DFT results

- Mg3Ge2O5(OH)4 (space group P31m): GIPAW in r2SCAN-L, on the structure from r2SCAN ²⁵Mg isotropic chemical shift δ_iso 15.4 ppm